DFT results

a free-standing (110) film of 2 cation layers cut from tetragonal (P42/nmc) HfO2, indexed on a 3.6 × 3.6 × 5.2 Å cell, with 2 H2O taken up on each face per 26 Å² cell by HSE06 on r2SCAN+rVV10 geometries (remark: the same calculation in r2SCAN+rVV10 missed its lab check) → surface energy per unit area (mean of both faces, relative to the crystal and free H2O at 0 K) -0.13 J/m2